Relaxed structures from a DFT study of Al substituting for Hf at the (110) twin boundary in monoclinic HfO2

They can include metastable forms and reference structures, such as a clean host or a free molecule. Learned potentials proposed many of the starting structures, and made any amorphous part.

A periodic cell (1 Al, 107 Hf and 216 O atoms, charge -1), relaxed in r2SCAN:
324
Lattice="9.7484 7.2311 0 -6.1364 7.2311 0 0 0 32.7046" pbc="T T T"
O -1.858 4.489 0.016
O 3.437 4.487 0.016
O -2.237 8.064 0.032
O 3.057 8.066 0.034
O 8.352 8.065 0.034
O 2.596 11.719 0.015
Hf -3.889 6.679 0.118
Hf 1.404 6.679 0.119
Hf 6.699 6.678 0.119
O 1.208 1.135 0.394
O 0.366 8.366 0.396
O 5.661 8.366 0.394
O -0.09 6.245 1.752
O 5.204 6.246 1.751
O -2.749 6.308 1.783
O 2.546 6.307 1.782
O 7.841 6.307 1.782
O 4.364 13.477 1.752
Hf -0.401 0.778 1.857
O 2.345 3.224 1.911
Hf -1.244 8.009 1.858
Hf 4.051 8.01 1.857
O 1.504 10.457 1.911
O 6.799 10.456 1.911
O -0.265 2.857 2.099
Hf -1.359 4.578 2.075
Hf 3.936 4.577 2.075
O -1.108 10.087 2.099
O 4.188 10.088 2.098
Hf 3.095 11.809 2.074
O 1.202 1.036 3.269
O 0.36 8.268 3.268
O 5.655 8.268 3.268
Hf -3.95 6.52 3.499
Hf 1.343 6.518 3.496
Hf 6.638 6.518 3.495
Hf 1.315 3.047 3.655
O -2.253 7.817 3.694
O 3.04 7.817 3.691
O 8.336 7.818 3.69
Hf 0.472 10.278 3.654
Hf 5.768 10.279 3.655
O 0.101 4.776 3.834
O 5.396 4.777 3.832
O 4.555 12.009 3.833
O -2.527 4.76 3.875
O 2.767 4.759 3.874
O 1.926 11.992 3.875
O -0.068 2.586 5.333
O 2.579 2.633 5.304
O -0.911 9.817 5.331
O 4.385 9.819 5.331
O 1.738 9.864 5.301
O 7.034 9.866 5.302
O -3.855 6.877 5.497
O 1.438 6.877 5.494
O 6.736 6.878 5.492
Hf -1.27 4.351 5.556
Hf 4.024 4.35 5.555
Hf 3.183 11.583 5.555
Hf -2.165 8.14 5.728
Hf 3.13 8.141 5.72
Hf 8.427 8.14 5.72
O -1.213 6.361 5.976
O 4.081 6.362 5.973
O 3.242 13.595 5.978
O 0.45 4.599 6.797
O 5.746 4.6 6.791
O 4.905 11.831 6.797
Hf 1.38 2.813 7.083
Hf 0.537 10.043 7.079
Hf 5.834 10.045 7.08
O -2.191 4.047 7.345
O 3.103 4.044 7.344
Hf -4.811 6.606 7.284
Hf 0.48 6.607 7.279
Hf 5.778 6.606 7.273
O 2.262 11.276 7.341
O 0.112 1.141 7.463
O -3.378 8.323 7.517
O 1.917 8.323 7.51
O 7.214 8.327 7.509
O -0.733 8.372 7.462
O 4.565 8.372 7.457
O 4.401 6.123 8.949
O -3.541 6.174 8.934
O 1.754 6.163 8.92
O 7.053 6.171 8.912
O -0.897 6.125 8.96
O 3.563 13.357 8.959
O 1.412 3.216 9.089
O 0.572 10.454 9.08
O 5.871 10.451 9.085
Hf -2.114 7.89 9.194
Hf 3.191 7.89 9.168
Hf 8.487 7.888 9.169
Hf -2.157 4.451 9.366
Hf 3.133 4.453 9.363
Hf 2.299 11.685 9.361
O -1.226 2.662 9.636
O -2.073 9.898 9.627
O 3.223 9.896 9.625
O 0.449 0.903 10.436
O -0.389 8.139 10.424
O 4.905 8.135 10.42
Hf -4.736 6.365 10.748
Hf 0.541 6.357 10.726
Hf 5.845 6.356 10.718
Hf 0.494 2.903 10.897
O 2.251 7.595 10.939
O 7.552 7.596 10.944
Hf -0.351 10.147 10.882
Hf 4.948 10.142 10.888
O -3.041 7.609 10.977
O -3.362 4.634 11.13
O 1.928 4.606 11.138
O -0.709 4.675 11.085
O 4.58 4.686 11.08
O 1.091 11.865 11.117
O 3.746 11.913 11.088
O 0.915 9.73 12.542
O 6.215 9.715 12.531
O -0.876 2.472 12.587
O 1.747 2.454 12.588
O -1.723 9.714 12.564
O 3.571 9.684 12.561
O 0.613 6.709 12.73
O 5.921 6.696 12.732
Hf -2.085 4.215 12.782
Hf 3.21 4.208 12.78
O -4.676 6.725 12.769
Hf 2.372 11.448 12.779
Hf 2.325 7.973 12.949
Hf -2.985 7.98 13.031
Hf 7.641 7.968 12.957
O -1.999 6.225 13.163
O 3.298 6.219 13.161
O 2.469 13.454 13.184
O 3.958 11.625 14.203
O -0.486 4.427 14.265
O 4.809 4.42 14.257
Hf -0.266 9.921 14.333
Hf 5.028 9.907 14.34
Hf 0.561 2.681 14.37
O -3.121 4.02 14.491
O 2.201 3.991 14.513
O 1.347 11.269 14.516
Hf -0.414 6.505 14.588
Hf 4.918 6.477 14.571
Hf 4.115 13.677 14.625
O -0.669 1.014 14.699
O 1.124 8.189 14.67
O 3.756 8.237 14.681
O 6.431 8.186 14.664
O -1.531 8.292 14.653
O -4.108 8.08 14.872
O 3.317 6.085 16.035
O -2.023 6.283 16.035
O 2.513 13.39 16.106
O -4.633 5.838 16.291
Hf 2.272 7.777 16.321
Al -2.861 7.912 16.252
Hf 7.572 7.867 16.336
O 0.945 2.879 16.378
O 0.621 6.383 16.373
O 5.946 6.369 16.365
O 0.134 10.069 16.384
O 5.388 10.056 16.37
Hf 2.657 4.138 16.476
Hf -2.775 4.401 16.459
Hf 1.799 11.45 16.488
O -1.694 2.6 16.73
O -2.46 9.649 16.718
O 2.802 9.738 16.753
O -3.522 7.551 17.982
O 1.486 4.569 18.123
O 4.125 4.599 18.09
O -1.207 4.665 18.094
O 0.648 11.798 18.142
O 3.271 11.831 18.136
Hf -0.069 2.886 18.159
Hf -5.162 6.284 18.229
Hf -0.858 10.076 18.195
Hf 4.433 10.077 18.2
O 5.921 11.714 18.207
O -0.163 0.778 18.34
O 1.684 7.647 18.261
O 6.947 7.685 18.268
Hf 0.094 6.29 18.41
Hf 5.393 6.285 18.4
O 4.269 7.989 18.409
O -0.947 8.028 18.522
O -1.61 2.602 19.624
O -2.511 9.813 19.564
O 2.828 9.82 19.635
Hf -2.604 4.332 19.843
Hf 2.679 4.345 19.82
Hf 1.858 11.587 19.84
Hf -2.624 7.799 19.854
O 0.974 3.054 20.017
Hf 2.712 7.814 19.988
Hf 8.009 7.816 19.984
O 0.132 10.298 20.039
O -4.068 6.168 20.107
O 5.452 10.221 20.058
O -1.397 6.088 20.191
O 1.253 6.103 20.217
O 3.925 6.084 20.172
O 6.546 6.113 20.209
O 3.056 13.338 20.19
O -3.849 8.224 21.601
O 1.44 8.233 21.64
O 6.753 8.225 21.646
O -0.357 1.057 21.67
O -1.218 8.285 21.655
O 4.094 8.27 21.688
O -2.725 4.011 21.848
O 2.598 3.98 21.821
Hf -5.291 6.523 21.83
O 1.743 11.22 21.84
Hf -0.016 6.527 21.872
Hf 5.301 6.511 21.886
Hf 0.902 2.725 22.03
Hf 0.051 9.947 22.046
Hf 5.351 9.951 22.058
O -0.055 4.504 22.308
O 5.246 4.504 22.322
O 4.398 11.738 22.291
O -1.703 6.269 23.15
O 3.581 6.262 23.14
O 2.754 13.504 23.134
Hf -2.646 8.054 23.361
Hf 2.651 8.053 23.402
Hf 7.958 8.052 23.404
Hf -1.738 4.262 23.601
Hf 3.551 4.256 23.595
Hf 2.716 11.5 23.592
O -4.359 6.815 23.652
O 0.933 6.818 23.676
O 6.232 6.816 23.682
O -0.526 2.496 23.805
O 2.118 2.538 23.835
O -1.37 9.722 23.802
O 3.925 9.731 23.807
O 1.279 9.767 23.85
O 6.578 9.766 23.854
O -3.008 4.696 25.256
O -0.36 4.743 25.301
O 2.284 4.693 25.254
O 4.932 4.743 25.3
O 1.445 11.931 25.254
O 4.096 11.976 25.297
O 2.632 7.645 25.419
O 7.926 7.644 25.422
O -2.666 7.652 25.403
Hf 0.854 2.976 25.487
Hf 0.012 10.208 25.489
Hf 5.308 10.21 25.495
Hf -4.381 6.422 25.663
Hf 0.908 6.415 25.682
Hf 6.205 6.413 25.688
O 0.822 0.972 25.962
O -0.017 8.203 25.97
O 5.277 8.203 25.971
O -0.847 2.732 26.776
O -1.691 9.963 26.774
O 3.606 9.964 26.778
Hf -1.791 4.514 27.043
Hf 3.503 4.513 27.041
Hf 2.664 11.747 27.041
Hf -1.744 7.953 27.192
Hf 3.556 7.954 27.205
Hf 8.853 7.954 27.206
O 1.806 3.256 27.275
O 0.964 10.491 27.274
O 6.261 10.488 27.278
O -0.534 6.19 27.429
O 4.762 6.188 27.432
O 3.921 13.422 27.428
O -3.18 6.239 27.453
O 2.116 6.237 27.462
O 7.412 6.237 27.465
O 0.479 1.162 28.924
O -2.994 8.372 28.879
O -0.364 8.393 28.924
O 2.301 8.373 28.883
O 4.932 8.393 28.926
O 7.597 8.373 28.884
O -1.859 4.176 29.07
O 3.437 4.174 29.069
Hf -4.444 6.656 29.102
Hf 0.848 6.657 29.107
Hf 6.145 6.656 29.11
O 2.595 11.405 29.068
Hf 1.732 2.89 29.275
Hf 0.89 10.121 29.274
Hf 6.186 10.121 29.277
O 0.76 4.647 29.506
O 6.055 4.646 29.508
O 5.214 11.878 29.506
O -0.745 6.454 30.619
O 4.55 6.454 30.62
O 3.708 13.686 30.616
Hf -1.809 8.188 30.672
Hf 3.486 8.189 30.677
Hf 8.782 8.188 30.677
Hf -0.851 4.387 30.904
Hf 4.443 4.386 30.903
O -3.424 6.86 30.851
O 1.872 6.859 30.853
O 7.168 6.858 30.854
Hf 3.602 11.619 30.901
O 0.306 2.621 31.021
O 2.94 2.687 30.999
O -0.536 9.852 31.021
O 2.098 9.919 30.999
O 4.759 9.853 31.021
O 7.394 9.919 31.001
O 0.749 4.756 32.378
O 6.044 4.756 32.379
O 5.203 11.988 32.377
Hf 1.8 3.074 32.659
Hf 0.958 10.305 32.658
Hf 6.252 10.306 32.659

A periodic cell (108 Hf and 216 O atoms), relaxed in r2SCAN:
324
Lattice="9.7484 7.2311 0 -6.1364 7.2311 0 0 0 32.7046" pbc="T T T"
O -1.833 4.466 0.02
O 3.461 4.466 0.02
O -2.267 8.094 0.039
O 3.028 8.094 0.039
O 8.323 8.094 0.039
O 2.62 11.697 0.02
Hf -3.906 6.682 0.105
Hf 1.389 6.682 0.105
Hf 6.684 6.682 0.105
O 1.182 1.134 0.381
O 0.341 8.365 0.381
O 5.636 8.365 0.381
O -0.104 6.241 1.742
O 5.191 6.241 1.742
O 4.349 13.472 1.742
O -2.764 6.303 1.765
O 2.531 6.303 1.765
O 7.826 6.303 1.765
Hf -0.419 0.775 1.852
O 2.327 3.224 1.908
Hf -1.26 8.006 1.852
Hf 4.035 8.006 1.852
O 1.485 10.455 1.908
O 6.78 10.455 1.908
O -0.291 2.848 2.117
Hf -1.373 4.574 2.075
Hf 3.922 4.574 2.075
O -1.132 10.079 2.117
O 4.163 10.079 2.117
Hf 3.081 11.805 2.075
O 1.187 1.031 3.259
O 0.346 8.262 3.259
O 5.641 8.262 3.259
Hf -3.971 6.51 3.48
Hf 1.324 6.51 3.48
Hf 6.619 6.51 3.48
Hf 1.29 3.042 3.643
Hf 0.449 10.273 3.643
Hf 5.744 10.273 3.643
O -2.271 7.804 3.685
O 3.024 7.804 3.685
O 8.318 7.804 3.685
O 0.077 4.776 3.832
O 5.372 4.776 3.832
O 4.53 12.007 3.832
O -2.554 4.759 3.87
O 2.741 4.759 3.87
O 1.9 11.99 3.87
O -0.092 2.578 5.327
O 2.557 2.626 5.293
O -0.933 9.809 5.327
O 4.362 9.809 5.327
O 1.716 9.857 5.293
O 7.011 9.857 5.293
Hf -1.297 4.343 5.544
Hf 3.998 4.343 5.544
O -3.885 6.874 5.482
O 1.409 6.874 5.482
O 6.704 6.874 5.482
Hf 3.156 11.575 5.544
Hf -2.192 8.134 5.708
Hf 3.103 8.134 5.708
Hf 8.398 8.134 5.708
O -1.245 6.354 5.975
O 4.05 6.354 5.975
O 3.208 13.585 5.975
O 0.421 4.592 6.79
O 5.716 4.592 6.79
O 4.875 11.823 6.79
Hf 1.35 2.804 7.062
Hf 0.509 10.035 7.062
Hf 5.803 10.035 7.062
O -2.224 4.038 7.334
O 3.071 4.038 7.334
Hf -4.841 6.598 7.257
Hf 0.453 6.598 7.257
Hf 5.748 6.598 7.257
O 2.229 11.27 7.334
O 0.08 1.133 7.457
O -3.409 8.318 7.5
O 1.885 8.319 7.5
O 7.18 8.319 7.5
O -0.761 8.364 7.457
O 4.534 8.364 7.457
O -3.572 6.161 8.908
O 1.723 6.161 8.908
O 7.018 6.161 8.908
O -0.925 6.116 8.951
O 4.37 6.116 8.951
O 3.529 13.347 8.951
O 1.38 3.209 9.075
O 0.539 10.44 9.075
O 5.834 10.44 9.075
Hf -2.139 7.882 9.151
Hf 3.156 7.882 9.151
Hf 8.451 7.882 9.151
Hf -2.194 4.444 9.346
Hf 3.101 4.444 9.346
Hf 2.26 11.676 9.346
O -1.264 2.657 9.619
O -2.106 9.888 9.619
O 3.189 9.888 9.619
O 0.399 0.894 10.437
O -0.442 8.125 10.437
O 4.853 8.125 10.437
Hf -4.788 6.345 10.7
Hf 0.507 6.345 10.7
Hf 5.802 6.345 10.7
Hf 0.454 2.905 10.865
O -3.097 7.608 10.925
O 2.198 7.608 10.925
O 7.493 7.608 10.925
Hf -0.388 10.136 10.865
Hf 4.907 10.136 10.865
O -3.4 4.622 11.115
O 1.895 4.622 11.115
O -0.751 4.67 11.081
O 4.544 4.67 11.081
O 1.054 11.853 11.115
O 3.702 11.901 11.081
O 1.71 2.492 12.54
O 0.869 9.723 12.54
O 6.163 9.723 12.54
O -0.92 2.476 12.578
O -1.761 9.707 12.578
O 3.533 9.707 12.578
O -4.703 6.671 12.724
O 0.591 6.671 12.724
O 5.886 6.671 12.724
Hf -2.134 4.208 12.765
Hf 3.161 4.208 12.765
Hf 2.319 11.439 12.765
Hf -3.006 7.97 12.926
Hf 2.289 7.97 12.926
Hf 7.584 7.97 12.926
O -2.025 6.219 13.146
O 3.27 6.219 13.146
O 2.429 13.45 13.146
Hf 0.533 2.676 14.337
O -0.559 4.398 14.306
O 4.736 4.398 14.306
Hf -0.309 9.907 14.337
Hf 4.986 9.907 14.337
O 3.894 11.629 14.306
O -3.174 4.033 14.5
O 2.121 4.033 14.5
O 1.279 11.264 14.5
Hf -0.421 6.475 14.557
Hf 4.873 6.475 14.557
O -4.212 8.178 14.637
O 1.083 8.178 14.637
O 6.378 8.178 14.637
Hf 4.032 13.706 14.557
O -0.735 1.008 14.663
O -1.576 8.239 14.663
O 3.719 8.239 14.663
O -2.025 6.119 16.024
O 3.27 6.119 16.024
O 2.429 13.35 16.024
Hf -3.07 7.804 16.298
Hf 2.225 7.804 16.298
Hf 7.52 7.804 16.298
O 1.014 2.774 16.391
O -4.713 6.4 16.372
O 0.582 6.4 16.372
O 5.877 6.4 16.372
O 0.173 10.005 16.391
O 5.468 10.005 16.391
Hf -2.642 4.185 16.458
Hf 2.653 4.185 16.458
Hf 1.812 11.416 16.458
O -1.594 2.501 16.734
O -2.435 9.733 16.734
O 2.86 9.733 16.734
O -3.783 4.563 18.118
O -1.148 4.626 18.095
O 1.512 4.564 18.118
O 4.147 4.626 18.095
O 0.671 11.795 18.118
O 3.306 11.857 18.095
Hf 0.008 2.861 18.205
Hf -0.834 10.092 18.205
Hf 4.461 10.092 18.205
O -3.58 7.643 18.261
O 1.715 7.643 18.261
O 7.01 7.643 18.261
Hf -5.174 6.293 18.427
Hf 0.121 6.293 18.427
Hf 5.415 6.293 18.427
O -0.121 0.787 18.468
O -0.963 8.018 18.468
O 4.332 8.018 18.468
O -1.598 2.604 19.612
O -2.439 9.835 19.612
O 2.856 9.835 19.612
Hf -2.576 4.357 19.833
Hf 2.719 4.357 19.833
Hf 1.878 11.588 19.833
O 1.019 3.063 20.037
Hf -2.542 7.825 19.996
Hf 2.753 7.825 19.996
Hf 8.047 7.825 19.995
O 0.178 10.294 20.037
O 5.473 10.294 20.037
O -3.993 6.108 20.223
O -1.329 6.091 20.184
O 1.302 6.108 20.223
O 3.966 6.091 20.184
O 6.597 6.108 20.223
O 3.125 13.322 20.184
O -3.809 8.241 21.646
O 1.486 8.241 21.646
O 6.781 8.241 21.646
O -0.318 1.057 21.679
O -1.16 8.289 21.679
O 4.135 8.289 21.679
O -2.662 3.993 21.834
O 2.633 3.993 21.834
O 1.792 11.224 21.834
Hf -5.25 6.523 21.896
Hf 0.045 6.523 21.896
Hf 5.34 6.523 21.897
Hf 0.94 2.732 22.06
Hf 0.098 9.963 22.06
Hf 5.393 9.963 22.06
O -0.007 4.513 22.327
O 5.288 4.513 22.327
O 4.446 11.744 22.327
O -1.673 6.275 23.142
O 3.622 6.275 23.142
O 2.78 13.506 23.142
Hf -2.602 8.063 23.415
Hf 2.693 8.063 23.415
Hf 7.988 8.063 23.415
Hf -1.706 4.269 23.609
Hf 3.589 4.269 23.609
Hf 2.748 11.5 23.609
O -4.323 6.828 23.686
O 0.972 6.828 23.686
O 6.267 6.828 23.686
O -0.491 2.503 23.81
O -1.333 9.734 23.81
O 3.962 9.734 23.81
O 2.157 2.548 23.853
O 1.316 9.779 23.853
O 6.611 9.779 23.853
O -2.975 4.706 25.26
O 2.319 4.706 25.26
O -0.328 4.751 25.304
O 4.967 4.751 25.303
O 1.478 11.937 25.26
O 4.126 11.982 25.303
O -2.633 7.658 25.427
O 2.662 7.658 25.427
O 7.957 7.658 25.427
Hf 0.887 2.985 25.503
Hf 0.045 10.216 25.503
Hf 5.34 10.216 25.503
Hf -4.354 6.422 25.698
Hf 0.941 6.422 25.698
Hf 6.236 6.422 25.698
O 0.853 0.979 25.97
O 0.012 8.21 25.97
O 5.307 8.21 25.97
O -0.809 2.742 26.79
O -1.651 9.973 26.79
O 3.644 9.973 26.79
Hf -1.759 4.522 27.053
Hf 3.536 4.522 27.053
Hf 2.695 11.753 27.053
Hf -1.706 7.962 27.217
Hf 3.589 7.962 27.217
Hf 8.884 7.962 27.217
O 1.845 3.258 27.277
O 1.004 10.489 27.277
O 6.299 10.489 27.277
O -0.501 6.197 27.433
O 4.794 6.197 27.433
O 3.952 13.428 27.433
O -3.147 6.244 27.467
O 2.148 6.245 27.467
O 7.442 6.244 27.467
O 0.51 1.159 28.93
O -2.962 8.375 28.892
O -0.332 8.39 28.93
O 2.333 8.375 28.892
O 4.963 8.39 28.93
O 7.628 8.375 28.892
O -1.844 4.197 29.076
O 3.451 4.197 29.076
Hf -4.413 6.659 29.118
Hf 0.882 6.659 29.118
Hf 6.177 6.659 29.118
O 2.609 11.428 29.076
Hf 1.753 2.897 29.278
Hf 0.912 10.128 29.278
Hf 6.207 10.128 29.278
O 0.772 4.648 29.497
O 6.067 4.648 29.497
O 5.225 11.879 29.497
O -0.693 6.469 30.659
O 4.602 6.469 30.659
Hf -1.785 8.191 30.689
Hf 3.51 8.191 30.689
Hf 8.805 8.191 30.689
O 3.761 13.7 30.659
Hf -0.831 4.392 30.909
Hf 4.464 4.392 30.909
O -3.373 6.833 30.852
O 1.922 6.833 30.852
O 7.217 6.833 30.852
Hf 3.623 11.623 30.909
O 0.324 2.628 31.015
O 2.96 2.689 30.989
O -0.517 9.859 31.015
O 2.118 9.92 30.989
O 4.778 9.859 31.015
O 7.413 9.92 30.989
O 0.773 4.748 32.376
O 6.068 4.748 32.376
O 5.227 11.979 32.376
Hf 1.818 3.063 32.65
Hf 0.977 10.294 32.65
Hf 6.271 10.294 32.65
